DFT results

[DFT (PBEsol)] monoclinic Ni2TiNa2S4 in C2/m, (010) surface plane, 5.2 Å thick film: WF = 4.2 eV
[OFR2] hexagonal RhY2Si3 in P63/mmc: mean density of states in a window of roughly ±0.4 eV centred on E_F = 0.316 states/eV per atom
[DFT (PBEsol)] rhombohedral HfGa2MgO6 in R3: theoretical band-gap energy = 3.6 eV
[MS-B86bl] monoclinic SnPd2Te3Se3 in Cm, neutral H interstitial (H_i), pure-element reservoirs, 27-atom supercell (remark: doubtful: it includes the strain energy of another functional's geometry): formation energy E_f = 0.8 eV
[rVV10] monoclinic SnHfSSe3 in Pm, 2D slab, 3-layer slab: cleavage energy = 0.4 J m⁻²
[WC] Ni4AlGe in Pmc21, Tl substituting for Al, 1 in 4 (remark: doubtful: it includes the strain energy of another functional's geometry): energy of substitution = 2.9 eV
[PBEsol+DMFT] trigonal Ga2Fe6B in P31m: highest long-lived on-site d-electron moment in the paramagnetic (PM) phase = 1.858 μ_B, max. d-shell μ_inst = 2.351 μ_B
[rVV10] orthorhombic SbSBr (antimony sulfobromide) in Pnma, neutral Sb on the S site (Sb_S), pure-element reservoirs, 24-atom supercell: formation energy E_f = 2.0 eV
[HSE06 hybrid DFT] tetragonal NiCuLaGe2 in P4/nmm, (100) surface plane, 4.2 Å thick film: theoretical band-gap energy = 0.0 eV
[HSE06 hybrid DFT] tetragonal AgZrHfMg in P4mm, (110) surface plane, 6.7 Å thick film: theoretical band-gap energy = 0.0 eV
[vdW-DF3-opt2] Ca3In4Ge2 in P31m, Al substituting for In (12-fold site), 1 in 12: mean density of states in a window of roughly ±0.4 eV centred on E_F = 0.377 states/eV per atom
[DFT (PBEsol)] monoclinic CuFrAs in C2/m, (010) surface plane, 8.3 Å thick film: surface energy per unit area = 0.7 J m⁻²